At the r2SCAN+SOC level, negative charge carriers (e⁻) in MgBa$_3$Sb$_2$O$_9$ (P6$_3$/mmc) shows a S (900 K, doping 1e+18 cm⁻³) of -526 μV/K, a S (900 K, doping 1e+19 cm⁻³) of -329 μV/K and a S (900 K, doping 1e+20 cm⁻³) of -148 μV/K.
At the r2SCAN+SOC level, negative charge carriers (e⁻) in Ga$_3$PTe$_3$ (Cm) (remark: The undoped crystal's own electrons and holes change the coefficient by 10 μV/K or more up to 10¹⁸ per cm³ at 300 K, up to 10¹⁹ at 600 K and up to 10²⁰ at 900 K, and the second set's often at heavier doping and lower temperature too. Those values hang on the gap, and on giving electrons and holes the same relaxation time. r2SCAN usually makes a gap too narrow. HSE06 gives these bands a gap of 0.38 eV) shows a S (900 K, doping 1e+18 cm⁻³) of -90 μV/K, a S (900 K, doping 1e+19 cm⁻³) of -107 μV/K, a S (900 K, doping 1e+20 cm⁻³) of -166 μV/K and a S (900 K, doping 1e+21 cm⁻³) of -79 μV/K.
At the r2SCAN+SOC level, hole transport in nalipoite (Li$_2$NaPO$_4$) (remark: The holes are so heavy that they may hop rather than move in bands, which the calculation assumes) shows a S (900 K, doping 1e+18 cm⁻³) of 885 μV/K, a S (900 K, doping 1e+19 cm⁻³) of 687 μV/K, a S (900 K, doping 1e+20 cm⁻³) of 488 μV/K and a S (900 K, doping 1e+21 cm⁻³) of 291 μV/K.
At the r2SCAN+SOC level, negative charge carriers (e⁻) in LiNbO3-type zinc metagermanate (R3c) shows a S (900 K, doping 1e+18 cm⁻³) of -464 μV/K, a S (900 K, doping 1e+19 cm⁻³) of -270 μV/K and a S (900 K, doping 1e+20 cm⁻³) of -106 μV/K.
At the HSE06+SOC level, hole transport in Mg$_2$PN$_3$ (Cmc2$_1$) shows a S (900 K, doping 1e+18 cm⁻³) of 751 μV/K, a S (900 K, doping 1e+19 cm⁻³) of 553 μV/K, a S (900 K, doping 1e+20 cm⁻³) of 356 μV/K and a S (900 K, doping 1e+21 cm⁻³) of 176 μV/K.
According to HSE06+SOC, hole transport in barium dihydride (Pnma) has a S (900 K, doping 1e+18 cm⁻³) of 725 μV/K, a S (900 K, doping 1e+19 cm⁻³) of 527 μV/K, a S (900 K, doping 1e+20 cm⁻³) of 330 μV/K and a S (900 K, doping 1e+21 cm⁻³) of 143 μV/K.
According to HSE06+SOC, negative charge carriers (e⁻) in Sr(BrO$_3$)$_2$·H$_2$O (C2/c) has a S (900 K, doping 1e+18 cm⁻³) of -743 μV/K, a S (900 K, doping 1e+19 cm⁻³) of -545 μV/K, a S (900 K, doping 1e+20 cm⁻³) of -347 μV/K and a S (900 K, doping 1e+21 cm⁻³) of -153 μV/K.
At the HSE06 hybrid DFT level, negative charge carriers (e⁻) in dysprosium oxide fluoride (R$\bar{3}$m) shows a S (900 K, doping 1e+18 cm⁻³) of -752 μV/K, a S (900 K, doping 1e+19 cm⁻³) of -554 μV/K, a S (900 K, doping 1e+20 cm⁻³) of -355 μV/K and a S (900 K, doping 1e+21 cm⁻³) of -159 μV/K.